Simulation summary

When WHg8SSe6 (No. 156) is calculated with DFT (LDA) (remark: doubtful: it includes the strain energy of another functional's geometry), the formation energy is 0.26 eV per atom.